Simulation summary

At the DFT-r2SCAN level, Nb12RuAl3 [Pmmm] shows a minimum Nb–Nb interatomic distance of 2.47 angstrom, a closest Nb–Ru contact distance of 2.85 angstrom and a closest Nb–Al contact distance of 2.87 angstrom.
According to DFT-r2SCAN, intermetallic Ni5Zn3 [Cmmm] has a N(EF) of 0.66 per eV per atom.
According to DFT-r2SCAN, intermetallic Nb5Rh [Cmmm] has a mean atomic volume of 17 Å3/atom.
At the DFT-r2SCAN level, Ca2BiHfO6 [R3] shows an electron band mass of 3.80 m₀.
According to r²SCAN+U, Ni3Ti2Te3O16 [Cm] has an elastic constant C44 of 39.0 GPa, an elastic constant C55 of 44.0 GPa, an elastic constant C66 of 70.7 GPa, an elastic constant C15 of 20.9 GPa, an elastic constant C25 of 10.9 GPa and an elastic constant C35 of 21.4 GPa.
According to DFT-r2SCAN, the calcium scandium sulfide CaScS2 [R-3m] has a closest Sc–S contact distance of 2.64 angstrom and a closest Ca–S contact distance of 2.78 angstrom.
According to r²SCAN+rVV10, the francium copper chromium sulfide Fr2CuCrS4 [Fddd] has a maximum ρλ over the transport axes of 218 ×10⁻¹⁶ Ω m² and a current spin polarization of 100 %.
At the DFT-r2SCAN level, intermetallic Ti3TaIn2 [P-3m1] shows a mean Bader effective charge QB of Ti of 1.01 e, a mean Bader effective charge QB of Ta of -0.84 e and a mean Bader effective charge QB of In of -1.10 e.